Formula & Symmetry & System & Method & Remark & Result \\
\hline
gaseous ZrF3(NMe2) & - & name: (dimethylamido)trifluorozirconium & ωB97X-D3(BJ) & - & zero-point energy 2.397 eV \\
copper (111) surface with a quarter of its top-layer atoms replaced by tantalum & - & - & r²SCAN+rVV10 & the added element's arrangement is assumed & work function 4.47 eV \\
a shorted capacitor of tetragonal (P4mm) BaTiO3 (001) between RuO2-ended SrRuO3(001) electrodes & - & 25 cation planes thick, ending in BaO, cubic perovskite SrRuO3 strained to fit the film, abrupt single-domain model, planes counted from the interface that the polarization points away from & r²SCAN+rVV10 & not checked against measurements & density of states at the Fermi level in cation plane 25 0.025 per eV per cation \\
product complex of the gas-phase ligand exchange Ru(Me-amd)2(CO)2 + BH3 → RuH(Me-amd)(CO)2 + BH2N(C(CH3)(NCH3))(CH3) & - & singlet; Me-amd: N,N'-dimethylacetamidinate & PBE0-D3(BJ)//ωB97X-D3(BJ) & not checked against measurements & enthalpy at 298 K relative to the separated reactants -315.8 kJ/mol \\
ZnGaInO4 & P2/m & oxygen–zinc divacancy (V(O)–V(Zn)), cation-ordered structure, O site coordinated by 2 Ga + 2 Zn, average distance 1.99 Å, total magnetic moment 0 μB for q = +2 and 1 μB for q = +1, metastable configuration for q = +1 & DD-r²SCAN & one charge is never the lowest (negative U); from an extrapolated curve; such values missed their lab check & relaxation energy (charge +1, from the geometry of charge +2) 1.12 eV; Huang Rhys factor (charge +1, from the geometry of charge +2) 42 \\
OH on Al/Ni-terminated NiAl(110) & - & - & rev-vdW-DF2 & this method missed its lab check & formation energy (against H2O(g) and H2(g)) -0.73 eV \\
dissociative electron capture by gaseous POCl2 to give PCl2⁻ and atomic oxygen & - & - & CCSD(T)//ωB97X-D3(BJ) & not checked against measurements & thermochemical threshold energy at 0 K 3.17 eV \\
amorphous indium gallium zinc oxide with an atomic ratio of In:Ga:Zn = 5:1:3 & - & O atom (bonded to 2 Ga and 2 Zn; 3.51 Å from the defect) at an O vacancy holding one H (charge +1; as H on metal; the missing O was bonded to 1 Ga and 2 Zn; nearest metals Ga at 1.9 Å, Zn at 2.0 Å, Zn at 2.3 Å, In at 3.0 Å and Ga at 3.4 Å) & HSE06 on r²SCAN geometries & such values missed their lab check; a learned potential made the glass & quadrupole coupling C_Q of ¹⁷O 3.28 MHz \\
the reactant complex of the gas-phase protolysis Co(acac)2 + HCOOH → Co(HCOO)(acac) + Hacac & - & quartet; Hacac: acetylacetone (enol), acac: acetylacetonate & PW6B95-D3(BJ)//ωB97X-D3(BJ) & not checked against measurements & enthalpy at 298 K relative to the separated reactants -44.7 kJ/mol \\
F impurity at the coincidence-matched Rh(111)/Ta(110) (bcc) heterointerface & - & site: most stable interstitial, area per solute: 0.75 nm², matched surface cells: 6:5, rotation: 19.5°, Ta strain: -0.4% and -2.4% & r²SCAN & not checked against measurements; an idealized interface, with no sites tried inside the Ta & segregation energy from a substitutional site in bulk Rh (negative if bound) -2.45 eV \\
gaseous In(OMe)3 & - & name: trimethoxoindium & ωB97M-V without VV10//ωB97X-D3(BJ) & not checked against measurements & mean static electronic polarizability 12.7 Å³ \\
H-terminated Si(110) except at the reaction site & - & reaction SiHCl3(g) → SiHCl2* + Cl* (dissociative adsorption; SiHCl2 goes to the Ge atom and Cl to the Si atom) at two bonded surface atoms (bare Si and bare Ge), surface supercell of 1.25 nm² & HSE06-D3(BJ)//r²SCAN+rVV10 with a ωB97M-V cluster correction & r2SCAN+rVV10 missed its lab check on barriers & activation barrier (from the adsorbed state) 0.33 eV; transition-state energy (relative to the separated reactants) -0.16 eV; reverse barrier 2.11 eV; overall barrier (largest rise from any state to a later one) 0.33 eV \\
gas-phase reaction Ir(EtCp)(cod) → Ir(EtCp) + cod & - & cod: 1,5-cyclooctadiene & a collision-limit estimate on r²SCAN-D4//PBE0-D3(BJ) with Lindemann falloff & not checked against measurements; the products need a change of spin & log10 of an upper bound on the rate constant in s⁻¹ (300 °C, in 100 Pa of N2) -22.5 \\
ThCr2Si2-type Co2ScSi2 & - & single-crystalline, (100) top surface, in-plane current with I ⟂ [010], specularity parameter p = 0 at all surfaces & r²SCAN + a Boltzmann size-effect model & not checked against measurements; its bulk resistivity comes from a calculation that missed its lab check & thin-film resistivity at 295 K (5 nm thick) 17.3 μΩ cm; thin-film resistivity at 295 K (10 nm thick) 13.2 μΩ cm; thin-film resistivity at 295 K (20 nm thick) 11.0 μΩ cm \\
amorphous In-Ga oxide (In:Ga = 3:1) & - & In atom (bonded to 5 O at 2.09 to 2.24 Å), defect-free, quenched sample 2 & HSE06 on r²SCAN geometries & such values missed their lab check, which had only other elements; a learned potential made the glass & quadrupole coupling C_Q of ¹¹⁵In 270 MHz \\
Si in place of C close to the boundary between the SiO2 film and the 4H-SiC(11-20) substrate & - & 0.3 Å into the 4H-SiC from interface 2, at a site bonded to 1 O + 3 Si & TASK & one site in one model; the same calculation in HSE06 missed its lab check & transition level above valence band of 4H-SiC (+1/0) 1.00 eV \\
HfO2 in the monoclinic P21/c phase & - & in-plane cell vectors of the polar phase's (001) plane scaled by -2% biaxial strain, own orientation of lowest energy & r²SCAN+rVV10 & not checked against measurements & calculated band gap 4.66 eV \\
layer of atomic H on the Rh(111) surface & - & 14.2 × 10¹⁴ H atoms/cm² & RPBE on rescaled rev-vdW-DF2 geometries & the same calculation in rev-vdW-DF2 missed its lab check on pure metals & mean adsorption energy per H atom (H taken from gaseous ½ H2, negative if exothermic) -0.34 eV \\
wz-GaN:Ca,Hf with 25% Ca and 25% Hf as percentages of all cation sites & - & zero pressure, one Ga24Ca12Hf12N48 SQS & HSE & this method missed its lab check & calculated band gap (counting any defect levels) 2.44 eV \\
CF3C(O)2CHC(CF3)O* dissociation into CHC(CF3)O* and CF3C(O)O* on Ir(211) & - & - & optB88-vdW//rev-vdW-DF2 & the same calculation in rev-vdW-DF2 missed its lab check & activation barrier from the adsorbed reactant 0.35 eV \\
amorphous Si3N4 with 4.3 NH2 and 4.3 NH per nm² & - & inhibitor layer of ethanol (bound by EtOH → C2H5O* + H*, opening a bond of the surface), 1.16 nm² cell & ωB97M-V//r²SCAN+rVV10 & r2SCAN+rVV10 missed its lab check on layers' densities and losses; one patch of a glass that a learned potential made; sensitive to the site; the slab has a lower form; this layer may not form & reaction energy per added molecule (from 0 to 0.9 per nm²) -1.98 eV \\
Ru(0001), with a quarter layer of O in hcp hollows (2×2) & - & Si atom (in Cl4Si2; bonded to 2 Cl and Si, and to O of the surface) of reacted Si2Cl6 (split into Cl4Si2 (on O and Ru) and 2 × Cl (on Ru)), coverage 0.99 per nm² & r²SCAN on r²SCAN+rVV10 geometries & other products may be lower & Bader charge of Si (ground state) 2.04 e; Bader charge of Si (with the core hole, counting its charge) 1.50 e; adsorbate's gain of Bader electrons with the core hole (which overstates the charge transfer) 0.87 \\
wurtzite GaN & P63mc & As on N's site next to interstitial H, in its lowest form at each charge & HSE & not checked against measurements & relaxation volume (charge -1, Fermi level at the valence band top) 21.2 Å³; relaxation volume (charge -1, Fermi level at the conduction band bottom) 15.1 Å³; slope of the formation energy with tensile biaxial strain in the (001) plane (charge -1, Fermi level at the valence band top) -340 meV/%; slope of the formation energy with tensile strain under uniaxial stress along [100] (charge -1, Fermi level at the valence band top, minimum over orientations) -116 meV/%; slope of the formation energy with tensile strain under uniaxial stress along [100] (charge -1, Fermi level at the valence band top, maximum over orientations) -115 meV/% \\
RuCp2 adsorbed on fluorinated α-Al2O3(0001), with 15.3 bridging F per nm² & - & undissociated, 0.73 molecules/nm² & RPA@PBEsol//r²SCAN+rVV10 & not checked against measurements & adsorption energy (negative if bound) -0.29 eV \\
Zn in place of one Si atom 0.6 Å below the Co/Si-terminated CoSi(100) surface & - & - & r²SCAN+rVV10 on rescaled rev-vdW-DF2 geometries & the same calculation in rev-vdW-DF2 missed its lab check on pure metals; the slab may have a lower magnetic state; the clean slab may be magnetic & substitution energy (Zn taken from solid Zn, Si returned to solid Si) 1.12 eV \\
Ga2O3 in the amorphous state & - & H atom (neighbours Ga at 1.54 Å (which has 3 O), Ga at 1.86 Å (4 O); nearest O at 2.27 and 2.43 Å) at interstitial H (charge -1; as H on metal; nearest metals Ga at 1.5 Å, Ga at 1.9 Å, Ga at 2.9 Å, Ga at 3.2 Å and Ga at 3.3 Å) & HSE06 on r²SCAN geometries & such values missed their lab check, which had only other elements; a learned potential made the glass; usually not the lowest form at this charge & quadrupole coupling C_Q of ²H 0.097 MHz; field-gradient asymmetry η 0.17 \\
pair of neutral La and Hf atoms in vacuum & - & ΔE = E_pair − ΣE_atom, lowest electronic state identified & scalar-relativistic PBE0 & not checked against measurements; lacks spin-orbit coupling, which matters here & interaction energy (1.1 Å apart) 192.0 eV; interaction energy (1.2 Å apart) 124.5 eV; interaction energy (1.3 Å apart) 81.61 eV; interaction energy (1.4 Å apart) 53.09 eV; interaction energy (1.5 Å apart) 34.32 eV; interaction energy (1.6 Å apart) 21.68 eV \\
gaseous CF3CF2CHF2⁻ & - & doublet, much stretched, anion of: 1,1,1,2,2,3,3-heptafluoropropane & ωB97X-D3(BJ) & the ion is at best metastable & least positive Hirshfeld charge on one F atom -0.52 e; most positive Hirshfeld charge on one F atom -0.10 e; lowest Hirshfeld spin population on one F atom 0.01; highest Hirshfeld spin population on one F atom 0.24 \\
freestanding ZrO2 membrane with (110) faces and 8 cation layers, derived from the polar oIII polymorph (Pca2_1) & - & P ∥ c, 2 H2O(ads) per face, 37 Å² cell & r²SCAN+rVV10 & not checked against measurements & change from the bulk in the spacing between cation layers 1 and 2 (counted from the surface, mean of both faces) 0.1 %; change from the bulk in the spacing between cation layers 2 and 3 (counted from the surface, mean of both faces) -0.6 %; change from the bulk in the spacing between cation layers 3 and 4 (counted from the surface, mean of both faces) 1.0 %; change from the bulk in the spacing between cation layers 4 and 5 (counted from the surface, mean of both faces) -0.5 % \\
low-cristobalite SiO2(101) surface with 4.9 F per 100 Å² & - & etch step (*O)3SiF + Cl(g) → (*O)2SiClF + *O• (Cl• breaking the Si-O back bond, from the Si side), in-plane cell area of 1.63 nm² & HSE06-D3(BJ)//r²SCAN+rVV10 with a CCSD(T) cluster correction & this method missed its lab check on barriers; a lower path may exist; semilocal DFT tends to lower or remove radicals' barriers; without the halogen atom's spin-orbit coupling & transition-state energy (relative to the separated reactants) 1.90 eV \\
H at a subsurface interstitial site of W(110) & - & 1.8 H nm⁻², minimum-energy site for 2.15 Å ≤ depth ≤ 4.3 Å & BEEF-vdW on rescaled rev-vdW-DF2 geometries & the same calculation in rev-vdW-DF2 missed its lab check on pure metals & absorption energy (H taken from gaseous ½ H2, negative if exothermic) 1.12 eV; energy relative to H on the surface 1.71 eV \\
the reaction CH3CCH* → CH3CC* + H* on N-terminated ε-TaN(10-11) & - & - & harmonic transition-state theory on rev-vdW-DF2 & this method missed its lab check on barriers & log10 of the forward rate constant in s⁻¹ (200 °C) 0.9; log10 of the forward rate constant in s⁻¹ (300 °C) 3.2; log10 of the forward rate constant in s⁻¹ (400 °C) 4.8; log10 of the backward rate constant in s⁻¹ (300 °C, per site at unit coverages) 2.4; log10 of the reaction probability per collision from the gas (300 °C) 0.0 \\